Computed values

Calculations on orthorhombic Pr2CuO4 [#64] with r2SCAN yield an effective mass of electrons of 1.80 m0.

Calculations on La4AuSeS2 [P2/m] with r²SCAN+rVV10 yield a lanthanum 5d occupation number per atom of 2.2, a mean energy of the filled lanthanum 5d states measured from the Fermi level of -2.78 eV, a lanthanum 4f occupation number per atom of 0.2, a mean energy of the filled lanthanum 4f states measured from the Fermi level of -2.72 eV, a gold 5d occupation number per atom of 9.5 and a mean energy of the filled gold 5d states measured from the Fermi level of -5.18 eV.

With r2SCAN, we obtain for monoclinic Ca2AgSi [#11] a reflectivity for light of wavelength 450 nm of 45 %, a reflectivity for light of wavelength 550 nm of 53 %, a reflectivity for light of wavelength 633 nm of 56 % and a reflectivity for light of wavelength 650 nm of 56 %.

With r2SCAN, we obtain for tetragonal Pt8In2Bi [#123] a spectral width of the hyperbolic regime of 0.00 eV and a mean imaginary part of the interband dielectric function from 800 to 2500 nm of 51.

With r²SCAN shifted to the HSE06 gap, we obtain for monoclinic NaBa4B10O18ClF2 [#14] a refractive index in the long-wavelength limit of 1.64, a high-frequency dielectric constant ε_∞ of 2.70, a refractive index n (λ = 589 nm) of 1.65, a long-wavelength birefringence of 0.014, a 589 nm birefringence of 0.014 and an Abbe value of 73.

Calculations on monoclinic RbCrPuO6 [#4] with r2SCAN yield a calculated direct band gap of 1.22 eV and a calculated SOC-corrected band gap of 0.93 eV.

Calculations on BaRuO5 [R-3c] with HSE06 yield a calculated direct band gap of 2.20 eV and a calculated SOC-corrected band gap of 2.07 eV.

With r²SCAN+rVV10, we obtain for monoclinic SnSbSe2Br [#11] an electric field gradient V_zz at Sn of -9.28 ×10²¹ V/m², a quadrupole asymmetry parameter for tin of 0.25, an electric field gradient V_zz at Sb of -22.5 ×10²¹ V/m², a quadrupole asymmetry parameter for antimony of 0.08, an absolute value of eQV_zz/h at the antimony nucleus of 296 MHz and a highest-frequency Sb NQR line of 88.7 MHz.

With r2SCAN, we obtain for cubic HfRhPtIn [#216] a Re ε_r at 633 nm wavelength of 1.8 and an imaginary part of the dielectric function at 633 nm of 6.8.

Calculations on triclinic Ba3Ga4O9 [#2] with r2SCAN yield a hole effective mass at 30° from the normal to the bc plane of 6.9 m0, a hole mass along an axis tilted 18° from [1−11] of 13 m0 and a hole effective mass at 19° from the normal to the ac plane of 18 m0.

Calculations on TiPt [Pnma] with r2SCAN (remark: metallic, and in good metals electrons carry most of the heat) yield a Pugh ratio (K/G) of 3.09, a compressional wave velocity of 4.62 km/s, a S-wave velocity V_S of 2.20 km/s, an average speed of sound of 2.47 km/s, a θ_D of 291 K and a minimal lattice thermal conductivity (k_min) of 0.79 W/(m K).

Calculations on Y5Ag2In [I4/mcm] with r2SCAN yield an indium 5p occupation number per atom of 2.8 and a mean energy of the filled indium 5p states measured from the Fermi level of -1.52 eV.

With r2SCAN, we obtain for tetragonal Rh5AgIn4 [#123] an electric field gradient V_zz at Ag of 0.70 ×10²¹ V/m² and a quadrupole asymmetry parameter for silver of 0.00.

With r²SCAN+rVV10, we obtain for rhombohedral Bi2SbAs [#166] a density of states at the Fermi level with spin-orbit coupling of 0.15 per eV per atom.

Calculations on tetragonal AgNi2VSe4 [#111] with r2SCAN yield a silver 4d density of states at the Fermi energy per eV per silver atom of 0.036, a nickel 3d density of states at the Fermi energy per eV per nickel atom of 0.97, a vanadium 3d density of states at the Fermi energy per eV per vanadium atom of 0.50 and a selenium 4p density of states at the Fermi energy per eV per selenium atom of 0.20.

Calculations on monoclinic CoPdAs4 [#10] with r2SCAN yield a Re ε_r at 633 nm wavelength of 16 and an imaginary part of the dielectric function at 633 nm of 24.

Calculations on monoclinic Tl3Al13S21 [#8] with HSE06 yield a calculated direct band gap of 4.11 eV, a calculated SOC-corrected band gap of 3.86 eV and a calculated minimum direct band gap with spin-orbit coupling of 3.88 eV.

With r²SCAN+rVV10, we obtain for Cs2CuAmBr6 [Fm-3m] a Re ε_r at 633 nm wavelength of 3.5 and an imaginary part of the dielectric function at 633 nm of 0.09.

With r2SCAN, we obtain for orthorhombic Ba4AlGe3 [#25] an unscreened plasma frequency of 1.69 eV, an rms band velocity at the Fermi level of 3.72 ×10⁵ m/s, a resistivity–mean free path product (ρλ) of 74.2 ×10⁻¹⁶ Ω m², a smallest principal plasma frequency of 0.43 eV, a maximum Drude plasma frequency of 2.31 eV and a best-axis ρλ of 44.6 ×10⁻¹⁶ Ω m².

Calculations on Ac4SeS5 [Immm] with r²SCAN+rVV10 yield a shortest Ac–S bond length of 2.89 angstrom and a shortest Ac–Se bond length of 3.12 angstrom.

With r2SCAN, we obtain for cubic UIr2 [#227] a uranium 6d occupation number per atom of 2.8, a mean energy of the filled uranium 6d states measured from the Fermi level of -3.41 eV, a uranium 5f occupation number per atom of 2.9, a mean energy of the filled uranium 5f states measured from the Fermi level of -1.01 eV, an iridium 5d occupation number per atom of 7.8 and a mean energy of the filled iridium 5d states measured from the Fermi level of -3.37 eV.

Calculations on orthorhombic Ta3Rh4In [#51] with r2SCAN yield an imaginary part of the interband dielectric function at 0.5 eV of 96, an imaginary part of the interband dielectric function at 0.75 eV of 63, an imaginary part of the interband dielectric function at 1 eV of 51, an imaginary part of the interband dielectric function at 1.25 eV of 37, an imaginary part of the interband dielectric function at 1.5 eV of 32 and an imaginary part of the interband dielectric function at 2 eV of 24.

Calculations on CoMn3O8 [R-3m] with r²SCAN+U+rVV10 shifted to the HSE06 gap yield a refractive index in the long-wavelength limit of 2.56, a high-frequency dielectric constant ε_∞ of 6.57, a refractive index n (λ = 589 nm) of 2.76, a long-wavelength birefringence of 0.544, a 589 nm birefringence of 0.634 and an Abbe value of 8.8.

Calculations on orthorhombic V12MnSn3 [#47] with r2SCAN yield a maximum spin moment within an atomic sphere of 2.53 μ_B.